Simulation summary

| compound | symmetry | system | functional | result | experimental value |
|---|---|---|---|---|---|
| Ba2Au12Ge7 | P-3 | (10-10) surface | r2SCAN meta-GGA | E$_{surf}$ 0.65 J m⁻² | - |
| SrPd$_{2}$As$_{2}$ (strontium palladium arsenide) | I4/mmm | H interstitial (H$_{\mathrm{i}}$) | DFT (PBEsol) | E$_{bind}$ (single H interstitial) -0.66 eV; lattice volume expansion due to a single hydrogen interstitial 3.9 Å³; M$_{tot}$(host cell + one H atom) − M$_{tot}$(host cell) 0.00 Bohr magnetons | - |
| AlB2-type ScB$_{2}$ (11$\bar{2}$2) | P6/mmm | - | r2SCAN meta-GGA | E$_{surf}$ 2.72 J m⁻² | - |
| NaSr$_{6}$Ni$_{8}$Ir$_{2}$Zn$_{3}$Si$_{2}$ | P2$_{1}$/m | - | r2SCAN+rVV10 | magnetic moment per atom 0.00 μ_B/atom | - |
| LuVO$_{4}$ (lutetium vanadium oxide) | Cmcm | - | HSE06 hybrid DFT | computed bandgap 4.86 eV | LuVO4 (I41/amd): band gap = 3.8 eV (single crystal) |
| Ta$_{2}$MnCo$_{5}$B$_{2}$ (tantalum manganese cobalt boride) | P4/mbm | elements: metals | r2SCAN meta-GGA | minimum site-exchange energy of two unlike atoms 0.64 eV | - |
| Ba$_{2}$Cu$_{2}$(SO$_{4}$)Se$_{2}$ | C2 | - | the study of doping limits (r2SCAN, against HSE06's band edges) | E$_{F}$ − E$_{V}$ at the p-type doping limit 0.07 eV; n-type pinning energy below the CBM 1.84 eV | - |
| Co$_{2}$Zr$_{25}$Br$_{48}$ (cobalt zirconium bromide) | R3m | - | HSE06 hybrid DFT | computed bandgap 1.04 eV | - |
| HfSb$_{6}$SiTe$_{12}$ | P3m1 | - | r2SCAN+rVV10 | crystal density 6.24 g/cm³; energy relative to the most stable decomposition products 59 meV per atom; cohesive energy 3.12 eV atom⁻¹ | - |
| CuNb4S8 | F-43m | (100) surface | DFT (PBEsol) | E$_{surf}$ 0.41 J m⁻² | - |
| LiTlMg$_{2}$Zn$_{4}$S$_{8}$ | P$\bar{4}$2m | - | r2SCAN+rVV10 | B$_{0}$ 64 GPa | - |
| Ta$_{4}$FeSiB$_{2}$ (112) | I4/mcm | - | r2SCAN meta-GGA | electron work function 3.73 eV | - |